optB88-vdW//r2SCAN+rVV10 gives bis(hexafluoroacetylacetonato)copper adsorbed on a full inhibitor layer of (dimethylamino)trimethylsilane (bound by SiMe3(NMe2) + H* → SiC3H9* + C2H7N; 2.8 per nm²), less one molecule per cell, on a-SiO₂ with an OH site density of 4.1 sites/nm² (A = 1.45 nm² per cell) (remark: not checked against measurements; one patch of a glass that a learned potential made; the slab has a lower form) a molecular adsorption energy, E(surface + molecule) − E(surface) − E(molecule) of -1.30 eV. optB88-vdW//r2SCAN+rVV10 predicts that tetrakis(ethylmethylamido)hafnium adsorbed on H-terminated Si(110) (one H per top-layer Si atom) (A = 1.25 nm² per cell) (remark: not checked against measurements; crowded by its periodic images) has a molecular adsorption energy, E(surface + molecule) − E(surface) − E(molecule) of -1.04 eV. transition-state theory on r2SCAN+rVV10 predicts that the reaction MoO2Cl2 → MoO2Cl* + Cl* at a full inhibitor layer of aniline (bound by aniline → C6H6N* + ½ H2; 3.3 per nm²), less one molecule per cell, on bare Ru(10-10) slab (lateral cell area 0.92 nm², under 10 Pa of gas) (remark: not checked against measurements; from a constrained structure, not a true saddle; r2SCAN+rVV10's magnetism here may be an artefact; with estimated vibrations) has an Arrhenius E_a of the reaction from the adsorbed state at 400 °C of 0.60 eV, a log10 of the pre-exponential factor for the reaction from the adsorbed state in s⁻¹ at 400 °C of 13.2, a log k (base 10, k in s⁻¹) for the surface reaction from the adsorbed state at 400 °C of 8.7, a log10 of the rate constant of the reverse reaction in s⁻¹ at 400 °C of 12.5 and a log10(forward TOF / s⁻¹) at 400 °C, without the back reaction of 4.2. transition-state theory on optB88-vdW//r2SCAN+rVV10 (no better than guessing on published processes) predicts that the initial uptake of bis(N,N'-diisopropylacetamidinato)manganese with no inhibitor on bare Cu(111) vs. methylated amorphous SiO₂ standing in for SiOCH, σ(Si-CH₃) = 2.8 nm⁻², σ(OH) = 1.4 nm⁻² (precursor supplied at 10 Pa) (remark: r2SCAN+rVV10 missed its lab check on sticking probabilities; first steps on ideal surfaces, not a film's selectivity; one patch of a glass that a learned potential made; the slab may have a lower form; this approach missed its lab check on selectivity; uptake on Cu(111) may be too high; uptake on SiOCH may be too high) has a log10 of the ratio of the uptake rate on Cu(111) to that on SiOCH at 150 °C of 0.0, a log10 of the ratio of the uptake rate on Cu(111) to that on SiOCH at 250 °C of 0.0 and a log10 of the ratio of the uptake rate on Cu(111) to that on SiOCH at 350 °C of 0.0. r2SCAN+rVV10 gives the reaction Ru(EtCp)2 → C14H17Ru* + H* (by C-H scission, on the surface's metal atoms; Ru(EtCp)2 = bis(ethylcyclopentadienyl)ruthenium) at a full inhibitor layer of (dimethylamino)dimethyl(octyl)silane (bound by SiMe2(nOct)(NMe2) → SiC12H28N* + ½ H2; 1.1 per nm²) on bare TiN(100) (1.78 nm² cell) (remark: not checked against measurements; its electronic state is in doubt) a barrier height measured from the adsorbed state of 1.80 eV. transition-state theory on HSE06-D3(BJ)//r2SCAN+rVV10 predicts that the reaction O-H* + Ru(EtCp)(dmpd) → O-Ru(EtCp)* + Hdmpd (Ru(EtCp)(dmpd) = (2,4-dimethylpentadienyl)(ethylcyclopentadienyl)ruthenium) on hydroxylated monoclinic ZrO₂ (-111) surface with a bridging OH density of 4.5 nm⁻² (lateral cell area 1.33 nm², under 10 Pa of gas) (remark: r2SCAN+rVV10 missed its lab check on sticking probabilities) has an Arrhenius E_a of the reaction from the adsorbed state at 250 °C of 1.42 eV, a log k (base 10, k in s⁻¹) for the surface reaction from the adsorbed state at 250 °C of 0.5, a log10 of the rate constant of the reverse reaction in s⁻¹ at 250 °C of 7.2 and a lg of the reactive collision probability at the surface at 250 °C of -6.7. transition-state theory on r2SCAN+rVV10 gives the reaction [C3H7O]* + HfCp(NMe2)3 → NMe2* + [C3H7O]Hf(C5H5)(NMe2)2 (HfCp(NMe2)3 = (cyclopentadienyl)tris(dimethylamido)hafnium) at a full inhibitor layer of isopropanol (bound by iPrOH → C3H7O* + ½ H2; 3.4 per nm²), less one molecule per cell, on bare Cu(111) (1.48 nm² cell, gas at 10 Pa) (remark: not checked against measurements; a lower path may exist; with estimated vibrations) a log10 of net reaction events per site per second at 150 °C, disregarding competing reactions of -12.3, a log10 of net reaction events per site per second at 250 °C, disregarding competing reactions of -11.0 and a log10 of net reaction events per site per second at 350 °C, disregarding competing reactions of -10.1. transition-state theory on optB88-vdW//r2SCAN+rVV10 gives the reaction O-H* + Mo(NtBu)2(NMe2)2 → O-Mo(NtBu)(NHtBu)(NMe2)2* (Mo(NtBu)2(NMe2)2 = bis(tert-butylimido)bis(dimethylamido)molybdenum) on a-HfO₂ with an OH site density of 6.7 sites/nm² (lateral cell area 2.39 nm², under 10 Pa of gas) (remark: r2SCAN+rVV10 missed its lab check on sticking probabilities; one patch of a glass that a learned potential made; the product can fall back, so it assumes a further step that takes 1 s; with estimated vibrations) a log10 of net reaction events per site per second at 150 °C, disregarding competing reactions of 4.1, a log10 of net reaction events per site per second at 250 °C, disregarding competing reactions of 0.5, a log10 of net reaction events per site per second at 350 °C, disregarding competing reactions of -2.8 and a log10 of net reaction events per site per second at 450 °C, disregarding competing reactions of -5.1.